Calculated properties

A neutral Nb vacancy in TiNbGa6 (P4/mmm) (32-atom cell) was studied in AM05, where its average DOS within approximately ±0.4 eV of the Fermi level equals 0.302 states/eV per atom.
Within r²SCAN, the (100) surface plane of tetragonal PtRuTa2 (I4/mmm) (d_slab = 8.1 Å) is found to have an average DOS within approximately ±0.2 eV of the Fermi level of 0.950 states/eV per atom.
Within mBEEF, tetragonal AgMgSr2 (P4/mmm) is found to have an average DOS within approximately ±0.2 eV of the Fermi level of 0.872 states/eV per atom.
Within PET-OMAD-S (machine-learned potential), the (100) surface plane of tetragonal VNa2KSe4 (I-42m) (d_slab = 3.7 Å) is found to have a surface formation energy of 0.3 J m⁻².